With r²SCAN+U+rVV10 shifted to the HSE06 gap, we obtain for NaTl2MnBr6 (space group P-1) a computed onset above band gap of 0.07 eV, an onset of direct absorption at 10 per μm of 1.26 eV, a direct absorption at 589 nm of 10 per μm and an efficiency of an ideal solar cell 0.5 μm thick by direct absorption of 29.0 %.